DFT results

We ran r2SCAN+rVV10 on a single In adatom on hydroxylated α-Al2O3(0001), with 15.3 bridging OH per nm² (unreacted with the surface) (remark: this method missed its lab check) and found that its energy required to remove the adatom from the surface to vacuum as a free atom is 0.99 eV.